## BaSrHgGe (space group P-43m)
PBEsol results
remark: doubtful
total-energy difference E − E(ordered F4̄3m): 57.64 meV/atom

## rhombohedral As₄Te₃ (space group R3̄m)
PBEsol results
mean atomic volume: 24.9 Å³ per atom